Calculated properties

Y$_{2}$Rh$_{3}$PdIn$_{2}$ [P3m1] | DFT (r2SCAN) | states at the Fermi level 0.54 per eV per atom
thulium cobalt boride (TmCo₄B) [P6/mmm] | DFT (r2SCAN) | states at the Fermi level 0.58 per eV per atom
La$_{2}$MgAg$_{3}$Ga$_{4}$ [P$\bar{4}$m2] | DFT (r2SCAN) | states at the Fermi level 0.49 per eV per atom
Sr$_{3}$Rh$_{4}$As$_{4}$ [Pmmm] | DFT (r2SCAN) | states at the Fermi level 0.45 per eV per atom